Computed values

| Formula | Space group | Functional | Result | experiment |
|---|---|---|---|---|
| CaC2As2 | #47 | r²SCAN | total magnetic moment per atom 0.00 Bohr magnetons per atom | - |
| FeScAlCrTe6 | P21/m | r2SCAN+rVV10 | volume per atom 30.2 Å³ per atom | - |
| CuNiO2 | #12 | r2SCAN+U | density 6.65 g/cc; energy relative to competing phases 31 meV/atom | - |
| BiOF | #198 | r²SCAN | density 8.09 g/cc; energy relative to competing phases 87 meV/atom; crystal binding energy relative to isolated atoms 3.86 eV atom⁻¹ | BiOF (E0_1 type, P4/nmm): density 9.1 g/cm³ |
| Cr2Nb3O10 | #136 | r2SCAN+U | calculated smallest direct gap 0.29 eV | - |
| ZrOS | #62 | r²SCAN | rigidity modulus 63 GPa; Young's modulus of elasticity 157 GPa | - |
| WRe3C4 | #187 | r²SCAN | compression modulus 427 GPa | - |
| Mn4Te5 | I4/m | r²SCAN | formation enthalpy -0.47 eV atom⁻¹ | - |